Computed values

Calculations on Mg$_{2}$Zr$_{3}$ (R$\bar{3}$m, No. 166) (constrained to the Ti$_{3}$Mg$_{2}$ lattice) with r2SCAN yield an electronic density of states near the Fermi level (within about 0.2 eV) of 1.057 states/eV per atom.
With r2SCAN, we obtain for D022 VAl3 (I4/mmm) (-0.5% biaxial strain in the (110) plane) an electronic density of states near the Fermi level (within about 0.2 eV) of 0.212 states/eV per atom, an average band velocity magnitude at E$_{F}$ of 2.030 10⁵ m/s, an E$_{strained}$ − E$_{unstrained}$ of 0.788 meV per atom and a mean in-plane stress σ$_{∥}$ (positive = tensile) of -1.779 GPa.
Calculations on GeNiPd (P4/nmm, No. 129) (+1.5% axial strain along [110] at fixed cross-section) with LDA yield an electronic density of states near the Fermi level (within about 0.2 eV) of 0.163 states/eV per atom, an E$_{strained}$ − E$_{unstrained}$ of 2.655 meV per atom and a uniaxial stress σ (positive in tension) of 4.303 GPa.
With HSE06, we obtain for zirconium digermanide (Fddd, No. 70) (constrained to the TaGe$_{2}$ lattice) an electronic density of states near the Fermi level (within about 0.2 eV) of 0.247 states/eV per atom.
With PBEsol+SOC, we obtain for AlCoMoNi (Pmmm) an electronic density of states near the Fermi level (within about 0.2 eV) of 1.196 states/eV per atom, a maximum atom-resolved spin moment of 0.736 Bohr magnetons and a magnitude of the largest atomic orbital magnetic moment of 0.020 Bohr magnetons.
With optB88-vdW, we obtain for Cd$_{3}$Ir$_{2}$ (P$\bar{3}$m1, No. 164) an electronic density of states near the Fermi level (within about 0.2 eV) of 0.726 states/eV per atom.
Calculations on CaCo2Si2 (I4/mmm) (-1.2% biaxial strain in the (001) plane) with HSE06 yield an electronic density of states near the Fermi level (within about 0.2 eV) of 0.218 states/eV per atom, an E$_{strained}$ − E$_{unstrained}$ of 3.877 meV per atom and a mean in-plane stress σ$_{∥}$ (positive = tensile) of -3.602 GPa.
Calculations on GaMnV (I4mm, No. 107) (+1.5% axial strain along [001] at fixed cross-section) with r2SCAN yield an electronic density of states near the Fermi level (within about 0.2 eV) of 0.963 states/eV per atom, an average band velocity magnitude at E$_{F}$ of 2.376 10⁵ m/s, an E$_{strained}$ − E$_{unstrained}$ of 2.345 meV per atom and a uniaxial stress σ (positive in tension) of 3.937 GPa.
With SOGGA11, we obtain for CGe$_{2}$ (I$\bar{4}$m2, No. 119) an electronic density of states near the Fermi level (within about 0.2 eV) of 0.234 states/eV per atom.
With r2SCAN, we obtain for FeGaInMn (Pmmm, No. 47) ((010) plane strained biaxially by -3%) an electronic density of states near the Fermi level (within about 0.2 eV) of 0.370 states/eV per atom, an average band velocity magnitude at E$_{F}$ of 6.481 10⁵ m/s, a DOS spin polarization near E$_{F}$ of -5.64 %, a maximum atom-resolved spin moment of 3.592 Bohr magnetons, an E$_{strained}$ − E$_{unstrained}$ of 20.48 meV per atom and a mean in-plane stress σ$_{∥}$ (positive = tensile) of -7.521 GPa.
Calculations on Ru3ZnAl4 (Pmmm) with r2SCAN yield an electronic density of states near the Fermi level (within about 0.2 eV) of 0.307 states/eV per atom.
With PBEsol+D3(BJ), we obtain for AlBa$_{3}$O (Pm$\bar{3}$m, No. 221) (constrained to the Ca$_{3}$AlO lattice) an electronic density of states near the Fermi level (within about 0.2 eV) of 0.796 states/eV per atom.